Computed values

Calculations on rhombohedral NbO<sub>12</sub>P<sub>3</sub>Sn (R3c) with r²SCAN shifted to the HSE06 gap yield a refractive index for 589 nm light polarised normal to the c axis of 1.74 and an index of refraction along c at a wavelength of 589 nm of 1.73.
With r²SCAN+rVV10 shifted to the HSE06 gap, we obtain for AgMn(IO3)4 (P-1) a RI at 589 nm (vibration direction 51° from a) of 2.06, an index of refraction at 589 nm along a principal axis tilted 39° from b of 2.16 and a refractive index (589 nm, 9° from c) of 2.18.
With r²SCAN shifted to the HSE06 gap, we obtain for hexagonal Ba<sub>6</sub>O<sub>17</sub>Ti<sub>4</sub>Y<sub>2</sub> (P6<sub>3</sub>/mmc) a refractive index for 589 nm light polarised normal to the c axis of 2.01 and an index of refraction along c at a wavelength of 589 nm of 2.06.
With r²SCAN+rVV10 shifted to the HSE06 gap, we obtain for SrGaBrCl2 (P21/m) a n (E ∥ b, λ = 589 nm) of 1.86, a RI at 589 nm (vibration direction 3° from a) of 1.86 and an index of refraction at 589 nm almost perpendicular to the ab-plane of 1.89.
With r²SCAN shifted to the HSE06 gap, we obtain for orthorhombic MgO<sub>4</sub>PdZn (Imma) an index of refraction for a-polarized light (589 nm) of 2.41, a n (E ∥ b, λ = 589 nm) of 2.53 and an index of refraction along c at a wavelength of 589 nm of 2.51.
Calculations on triclinic AgCoF<sub>4</sub> (P-1) with r²SCAN+U shifted to the HSE06 gap yield a n (λ = 589 nm, E nearly ⊥ bc) of 2.16, a refractive index (589 nm, 35° from c) of 2.47 and an index of refraction at 589 nm along a principal axis tilted 25° from b of 3.41.
Calculations on monoclinic Ac<sub>2</sub>K<sub>2</sub>PaTe<sub>6</sub> (C2/m) with r²SCAN+rVV10 shifted to the HSE06 gap yield a refractive index at 589 nm normal to the ab plane of 2.24, an index of refraction for a-polarized light (589 nm) of 2.44 and a n (E ∥ b, λ = 589 nm) of 2.45.
With r²SCAN shifted to the HSE06 gap, we obtain for SrGd2Al2O7 (I4/mmm) a refractive index for 589 nm light polarised normal to the c axis of 1.96 and an index of refraction along c at a wavelength of 589 nm of 1.98.
Calculations on monoclinic Ba<sub>2</sub>H<sub>4</sub>Ni (C2/c) with r²SCAN shifted to the HSE06 gap yield an index of refraction at 589 nm almost perpendicular to the ab-plane of 2.96, a n (E ∥ b, λ = 589 nm) of 3.07 and a RI at 589 nm (vibration direction 5° from a) of 3.07.
Calculations on orthorhombic Be<sub>2</sub>F<sub>6</sub>RbTl (Imma) with r²SCAN shifted to the HSE06 gap yield an index of refraction for a-polarized light (589 nm) of 1.60, a n (E ∥ b, λ = 589 nm) of 1.53 and an index of refraction along c at a wavelength of 589 nm of 1.55.
Calculations on orthorhombic LiO<sub>4</sub>PtRh (Imma) with r²SCAN shifted to the HSE06 gap yield an index of refraction for a-polarized light (589 nm) of 2.48, a n (E ∥ b, λ = 589 nm) of 2.53 and an index of refraction along c at a wavelength of 589 nm of 2.53.
With r²SCAN+rVV10 shifted to the HSE06 gap, we obtain for tetragonal Cu<sub>2</sub>I<sub>4</sub>Mg (P-42m) a refractive index for 589 nm light polarised normal to the c axis of 2.19 and an index of refraction along c at a wavelength of 589 nm of 2.16.